formula, symmetry, system, theory, remark, defect formation energy [eV]
Ba6PdAg5, C2/m, "neutral interstitial Pd (Pd_i), 36-atom cell, from the pure elements", PET-MAD-S 1.6 (machine-learned potential), -, -0.4
SnSi2Ge3, Pm, "neutral Ge-on-Si antisite (site 2 of 4), 24-atom cell, from the pure elements", HSE06, doubtful: it includes the strain energy of another functional's geometry, 0.0
MgGa3, Pm-3m, "neutral Ga vacancy, 32-atom cell, Ga-rich", HSE06, doubtful: it includes the strain energy of another functional's geometry, 0.3
MoNi3, P63/mmc, "neutral Mo-on-Ni antisite, 24-atom cell, Ni-rich", PBEsol, -, 0.6
SnSi5N8, Pm, "neutral Si vacancy defect (v_Si) (site 2 of 5), 28-atom cell, from the pure elements", vdW-DF3-opt1, doubtful: it includes the strain energy of another functional's geometry, 7.2
Ti2Mn2Ir2AlGe, P-4m2, "neutral Ti vacancy (site 2 of 2), 32-atom cell, from the pure elements", r2SCAN, -, 0.1
Ti2Al2Hf2C5, R-3m, "neutral Ti vacancy defect (v_Ti), 33-atom cell, from the pure elements", PBEsol, -, 5.4
AlPS4, C2/m, "neutral S vacancy defect (v_S) (3-fold site), 48-atom cell, from the pure elements", rVV10, -, 1.2